{"compound": "[Cd(C4H4O6)(H2O)5] (solvent: water)", "system": "capped trigonal prismatic, singlet, ligand bound by 1 alcohol OH and 1 carboxyl O, protonated at alcohol O and coordinated alcohol O; ligand, in any protonation state: L-tartrate", "method": "ωB97M-V/SMD//B3LYP-D4 with no outer waters", "Wiberg bond order from Cd to the ligand's carboxyl O": 0.11, "Wiberg bond order from Cd to the ligand's alcohol OH": 0.08, "lowest Wiberg bond order from Cd to water": 0.08, "highest Wiberg bond order from Cd to water": 0.10}